Calculated properties

r²SCAN gives rhombohedral AuSnAs (space group R3m, #160) an electron effective mass of 0.08 m_e.
HSE06 predicts that monoclinic Sn2SiGe5 (space group Cm, #8) ((001) biaxial strain, ε = +1%) has a calculated smallest direct gap of 0.367 eV, an energy relative to the unstrained cell of 2.192 meV/atom and a mean in-plane stress, positive in tension of 1.412 GPa.
optB88-vdW predicts that rhombohedral InGaSSe (space group R3m, #160) has a hole mass (harmonic mean over directions) of 0.230 m_e.
PET-OMat-S (machine-learned potential) predicts that tetragonal Rb2HgGeSe4 (space group I-42m, #121) ((100) biaxial strain, ε = -1%) has an energy relative to the unstrained cell of 0.901 meV/atom and a mean in-plane stress, positive in tension of -0.469 GPa.
PBEsol gives tetragonal CoPt2Fe2 (space group I4mm, #107) a density of states within about 0.2 eV of the Fermi level of 0.798 states/eV per atom, a spin polarisation near the Fermi level of -47.12 %, a shear modulus (Hill average) of 92.45 GPa, a Young's modulus (Hill average) of 244.8 GPa, an elastic constant C11 of 381.2 GPa and an elastic constant C12 of 107.2 GPa.
HSE06 predicts that cubic KSrSb (space group F-43m, #216) has a calculated band gap of 1.9 eV.
PBEsol gives CaSe (space group F-43m) a highest zone-centre vibration of the computed cell of 224.8 cm⁻¹.
PBEsol gives anti-CdI2-type dititanium oxide a density of states within about 0.4 eV of the Fermi level of 0.428 states/eV per atom.
PBEsol gives Ba4ZnIn (space group P4/mmm) a formation energy of -0.2 eV/atom.
HSE06 predicts that orthorhombic BaTl2S4 (space group Cccm, #66) has a calculated band gap of 2.5 eV.
r²SCAN gives orthorhombic Lu2MnCo2 (space group Immm, #71) (remark: doubtful) a lowest optical phonon at the zone centre (negative if imaginary) of 83.57 cm⁻¹.
LDA predicts that tetragonal CsAuC2 (space group P4/mmm, #123) has a formation energy of 0.3 eV/atom.
HSE12s predicts that orthorhombic CsNa2Bi (space group Pmmn, #59) (-1.5% uniaxial deformation along [010], cell otherwise fixed) has a calculated smallest direct gap of 0.500 eV.
PBEsol on HSE06 bands + spin-orbit coupling gives trigonal In2AlP2As (space group P3m1, #156) ((0001) biaxial strain, ε = +0.5%) an electron mobility at 300 K (mean over directions) of 3141 cm²/(V s), an electron mobility at 300 K (in the strained plane, on average) of 3246 cm²/(V s), an electron mobility at 300 K (normal to the strained plane) of 2930 cm²/(V s), a hole mobility at 300 K (mean over directions) of 151.5 cm²/(V s), a hole mobility at 300 K (in the strained plane, on average) of 156.4 cm²/(V s) and a hole mobility at 300 K (normal to the strained plane) of 141.7 cm²/(V s).
TM gives tetragonal RbNa2H2F (space group I4/mmm, #139) a hole mass (harmonic mean over directions) of 1.653 m_e.
PET-OMat-S (machine-learned potential) gives tetragonal HfTi2Ru (space group P4/mmm, #123) a formation energy of -0.3 eV/atom.